DFT results

According to r²SCAN, R-Nb2O5 [C2/m] (temperature: 80) has a lattice thermal conductivity along c at 80 K by the Boltzmann equation in r2SCAN of 57.83 W/(m K).